Computed values

[r²SCAN] Sr2Cu2O5 (space group No. 55), (010) slab, half a layer of O termination above O and Cu: average surface stress (f_xx + f_yy)/2 (positive in tension) = 0.4 N/m
[r2SCAN+rVV10] Ba6Au2Zn (space group Fmmm): cell volume per atom = 41.1 A^3/atom